First-principles data

We ran r2SCAN+rVV10 on Ba2PdSe in Cmcm and found that its colour CIELAB (L*) is 61, its colour CIELAB (a*) is -5, its colour CIELAB (b*) is 4 and its colour CIELAB (C*) is 6. We ran r²SCAN on ZrTiIn2 in P4/mmm and found that its electrons per atom (filled shells, Zr 4d) is 3.1, its band centre from the Fermi level (filled shells, Zr 4d) is -1.64 eV, its electrons per atom (filled shells, Ti 3d) is 2.9, its band centre from the Fermi level (filled shells, Ti 3d) is -1.70 eV, its electrons per atom (filled shells, In 5s) is 1.1 and its band centre from the Fermi level (filled shells, In 5s) is -6.36 eV. When CaAg4Al4 in #87 is calculated with r²SCAN, the colour CIELAB (L*) is 84, the colour CIELAB (a*) is -1, the colour CIELAB (b*) is 3 and the colour CIELAB (C*) is 3. When KSrB12 in #225 is calculated with r²SCAN, the wavelength (dip in reflectance) is 690 nm and the reflectance (dip in reflectance) is 3 %. We ran HSE on ordered Ga0.5Al0.5N in #26 and found that its calculated least direct gap is 4.38 eV and its calculated band gap with spin-orbit coupling is 4.38 eV. We ran r2SCAN+rVV10 on C5H10N2O5 in C2/c and found that its mean Bader basin volume (C) is 6.1 Å³, its mean Bader basin volume (H) is 4.1 Å³, its mean Bader basin volume (O) is 15.9 Å³ and its mean Bader basin volume (N) is 16.9 Å³. When Ba2PoO4 in I4/mmm is calculated with r2SCAN shifted to the HSE06 gap, the refractive index at 589 nm (across c) is 2.29 and the refractive index at 589 nm (along c) is 2.36. When K2CaThF8 in #119 is calculated with r2SCAN shifted to the HSE06 gap, the onset of direct absorption at 1 per μm is 9.34 eV, the calculated onset above band gap is 0.25 eV, the onset of direct absorption at 10 per μm is 9.45 eV, the direct absorption at 589 nm is 0.00 per μm and the efficiency of an ideal solar cell 0.5 μm thick by direct absorption is 0.0 %. We ran r²SCAN on B2 NiIn and found that its permittivity at 633 nm (ε1) is 3.5 and its permittivity at 633 nm (ε2) is 14. When La3Ni2Ge3 in #63 is calculated with r²SCAN, the resistivity times mean free path along worst axis is 78.2 ×10⁻¹⁶ Ω m². We ran r2SCAN+SOC on K2CuBr5 in #107 and found that its valence spin splitting is 65 meV and its conduction spin splitting is 0.00 meV. We ran r²SCAN on AcAgHg in P-6m2 and found that its electrons per atom (filled shells, Hg 5d) is 9.9 and its band centre from the Fermi level (filled shells, Hg 5d) is -7.79 eV. We ran HSE on C14H18N4Se2 in #2 and found that its calculated least direct gap is 3.49 eV and its calculated band gap with spin-orbit coupling is 3.49 eV. We ran r²SCAN on Ca2NiRh3Ge4 in #115 and found that its calculated band gap is 0.00 eV. We ran r2SCAN+rVV10 on Al3AsTe3 in #8 and found that its electron effective mass is 0.35 m_e. When Sc8Co2In in #12 is calculated with r²SCAN, the volume is 21.5 Å³/atom. When Y6Sb2PTe3 in #12 is calculated with r2SCAN+rVV10, the interband ε2 (3 eV) is 7.6 and the interband ε2 (5 eV) is 10. When Ta4AlC3 in #194 is calculated with r²SCAN, the electrons per atom (filled shells, Ta 5d) is 3.8, the band centre from the Fermi level (filled shells, Ta 5d) is -4.17 eV, the electrons per atom (filled shells, Al 3p) is 2.2, the band centre from the Fermi level (filled shells, Al 3p) is -3.57 eV, the electrons per atom (filled shells, C 2p) is 3.3 and the band centre from the Fermi level (filled shells, C 2p) is -4.94 eV. We ran r²SCAN on ScZrFe4 in #216 and found that its absorption of a small sphere in water (400 to 700 nm) is 14 μm²/μm³ and its absorption of a small sphere in water (700 to 1350 nm) is 3.9 μm²/μm³. When Li8OBr3Cl3 in R-3m is calculated with r2SCAN+SOC, the valence spin splitting is 0.00 meV, the valence spin splitting coefficient α is 0.00 eV Å, the conduction spin splitting is 0.00 meV and the conduction spin splitting coefficient α is 0.00 eV Å. When Sr2Cu3AlGe4 in P-4m2 is calculated with r²SCAN, the wavelength (dip in reflectance) is 570 nm and the reflectance (dip in reflectance) is 39 %. When YIrAl4Si2 in #123 is calculated with r²SCAN, the absorption of a small sphere in water (400 to 700 nm) is 14 μm²/μm³ and the absorption of a small sphere in water (700 to 1350 nm) is 4.8 μm²/μm³. When Na2CaF4 in #141 is calculated with r²SCAN, the hole mass (in the ab plane) is 3.6 m_e and the hole mass (along c) is 11 m_e. When LaIr2Ga5 in #71 is calculated with r²SCAN, the elastic constant (C11) is 154 GPa, the elastic constant (C12) is 85.1 GPa, the elastic constant (C13) is 55.0 GPa, the elastic constant (C22) is 153 GPa, the elastic constant (C23) is 83.9 GPa and the elastic constant (C33) is 145 GPa.